## one F atom replacing one O atom in amorphous In-Ga oxide (In:Ga atomic ratio 3:1), at an O site originally bonded to Ga at 1.84 Å, Ga at 1.88 Å, In at 2.18 Å
HSE06 (relaxed in HSE06) results
remark: a learned potential made the glass; not checked against measurements; one site in one model
Fermi level, counted upwards from the conduction band minimum, at which the ion takes two electrons and parts into a neutral O vacancy and a distant ion (charge +1): 0.82 eV

## one F atom replacing one O atom in amorphous In-Ga oxide (In:Ga atomic ratio 1:5), at an O site originally bonded to Ga at 1.91 Å, Ga at 2.06 Å, Ga at 2.07 Å, In at 2.33 Å
HSE06 (relaxed in HSE06) results
remark: a learned potential made the glass; not checked against measurements; one site in one model
Fermi level, counted upwards from the conduction band minimum, at which the ion takes two electrons and parts into a neutral O vacancy and a distant ion (charge +1): 0.54 eV

## F on O's site in amorphous In-Ga-Zn oxide (In:Ga:Zn = 3:2:1), at an O site originally bonded to Ga at 1.86 Å, Ga at 1.95 Å, In at 2.15 Å
r2SCAN meta-GGA results
remark: a learned potential made the glass; not checked against measurements; one site in one model; a lower form exists; includes a lasting rearrangement of the glass
Fermi level, counted upwards from the conduction band minimum, at which the ion takes two electrons and parts into a neutral O vacancy and a distant ion (charge +1): 1.05 eV

## Cl on O's site in amorphous In-Ga-Zn oxide (In:Ga:Zn = 1:3:2), at an O site originally bonded to Ga at 1.85 Å, In at 2.06 Å, In at 2.12 Å, Zn at 2.47 Å
HSE06 hybrid DFT results
remark: a learned potential made the glass; not checked against measurements; one site in one model
Fermi level, counted upwards from the conduction band minimum, at which the ion takes two electrons and parts into a neutral O vacancy and a distant ion (charge +1): -0.32 eV

## O-site F dopant in amorphous InGaZnO (In/Ga/Zn = 3/1/2), at an O site originally bonded to In at 2.10 Å, In at 2.18 Å, In at 2.21 Å, In at 2.27 Å
HSE06 hybrid DFT results
remark: a learned potential made the glass; not checked against measurements; one site in one model
Fermi level, counted upwards from the conduction band minimum, at which the ion takes two electrons and parts into a neutral O vacancy and a distant ion (charge +1): 0.80 eV

## O-site Cl dopant in amorphous InGaZnO (In/Ga/Zn = 2/3/1), at an O site originally bonded to Ga at 1.88 Å, Ga at 2.02 Å, Zn at 2.12 Å, In at 2.22 Å
r2SCAN meta-GGA results
remark: a learned potential made the glass; not checked against measurements; one site in one model; includes a lasting rearrangement of the glass
Fermi level, counted upwards from the conduction band minimum, at which the ion takes two electrons and parts into a neutral O vacancy and a distant ion (charge +1): 0.65 eV

## F on O's site in amorphous InGaZnO4 (cooled at 270 K/ps), at an O site originally bonded to Ga at 1.82 Å, In at 2.13 Å, In at 2.18 Å
HSE06 hybrid DFT results
remark: a learned potential made the glass; not checked against measurements; one site in one model
Fermi level, counted upwards from the conduction band minimum, at which the ion takes two electrons and parts into a neutral O vacancy and a distant ion (charge +1): 0.44 eV

## one Cl atom replacing one O atom in amorphous Ga-Zn oxide (Ga:Zn atomic ratio 1:1), at an O site originally bonded to Ga at 1.84 Å, Ga at 1.89 Å, Zn at 1.91 Å
HSE06 hybrid DFT results
remark: a learned potential made the glass; not checked against measurements; one site in one model; includes a lasting rearrangement of the glass
Fermi level, counted upwards from the conduction band minimum, at which the ion takes two electrons and parts into a neutral O vacancy and a distant ion (charge +1): 0.04 eV